- HfPdSi(010) surface (space group Pnma), 5.8 Å thin film: DFT (PBEsol) mean nearest-neighbour (NN) spacing 2.526 angstrom, film thickness measured between the outermost atomic centers 4.066 angstrom, minimum nearest-neighbour distance 2.365 angstrom
- ZrOS (space group P213), (001) surface, 8.5 Å film: RPBE (remark: doubtful: it includes the strain energy of another functional's geometry) surface energy σ 1.39 J m-2
- CoAuGe2(100) surface (space group Pmn2_1), 7.3 Å thin film: DFT (PBE) surface energy σ 0.46 J m-2
- BiSb3O4Br4 (space group I4mm): DFT-LDA E_form -1.43 eV atom⁻¹
- CuAu-ordered InGaP2 (space group P-4m2): GFN1-xTB (tight binding) average volume per atom 24.1 Å³ per atom
- Ti2Mo3 (space group C2/m), (100) surface, 6.3 Å film: DFT (PBE) calculated band gap 0.00 eV
- Ge3Si (space group C2/m), Si(Ge) (q = 0) (next to 4 Ge), (11-20) biaxial strain ε = +1%, 32-atom cell, Si-rich limit: MACE-MPA-0 (machine-learned potential) energy of formation 0.04 eV
- WMoSeTe3 (space group P3m1), V(Te) (q = 0) (site 2 of 3), supercell size: 24 atoms: rev-vdW-DF2 calculated HOMO-LUMO gap 0.198 eV
- Ba3GaN3 (space group P63/m), (0001) surface, 8.5 Å film: LAK (remark: doubtful: it includes the strain energy of another functional's geometry) surface energy σ 0.41 J m-2
- Ti3NbSi8 (space group Amm2), As(Si) (next to 2 Nb, 4 Si and 2 Ti), 3.12% As substitution: DFT (PBEsol) near-Fermi-level density of states (DOS, window half-width ≈ 0.4 eV) 0.364 states/eV per atom
- SnSi2CGe2 (space group Cm), (010) surface, 5.5 Å film: DFT-LDA WF 4.59 eV
- rubidium fluorosilicate (Rb2SiF6) (space group Fm-3m), (110)-oriented surface, 12.2 Å thin film: r2SCAN meta-GGA surface energy σ 0.21 J m-2